{"compound": "Ti₃Ir₂Pt", "space_group": "P4/mmm", "method": "r2SCAN", "calculated band gap [eV]": 0.00}
{"compound": "Rb₂CdF₄", "space_group": "I4/mmm", "method": "AM05", "calculated band gap [eV]": 3.99}
{"compound": "MnPt₃Ga₂", "space_group": "P-3m1", "method": "HSE12", "remark": "not the ground state", "calculated band gap [eV]": 0.00}
{"compound": "PtRhB2", "space_group": "I-4m2", "method": "r2SCAN", "calculated band gap [eV]": 0.00}
{"compound": "CoPdAgIn", "space_group": "Pmmm", "system": "+4.5% [001]/[010] shear strain", "method": "AM05+SOC", "calculated band gap [eV]": 0.00}
{"compound": "Sn₂AsS", "space_group": "R-3m", "method": "HSE06", "calculated band gap [eV]": 0.00}
{"compound": "Zr₂OS", "space_group": "P6₃/mmc", "method": "PBEsol", "calculated band gap [eV]": 0.00}
{"compound": "Ca₃BeN₂O", "space_group": "P4/mmm", "system": "lattice fixed to that of Sr₃BeN₂O", "method": "HSE06", "calculated band gap [eV]": 1.69}
{"compound": "TaV₂Mo₃", "space_group": "Cmmm", "method": "HSE06", "calculated band gap [eV]": 0.00}
{"compound": "ordered Sn₀.₁₂₅Ge₀.₇₅Si₀.₁₂₅", "space_group": "P3m1", "system": "pressure: 1.5 GPa", "method": "r2SCAN", "calculated band gap [eV]": 0.00}
{"compound": "SnSi4Ge2C", "space_group": "Cm", "system": "-4.5% biaxial strain in the (001) plane", "method": "optPBE-vdW", "calculated band gap [eV]": 0.00}
{"compound": "Ca₆Pd₂SbAu₃", "space_group": "Immm", "method": "OFR2", "calculated band gap [eV]": 0.00}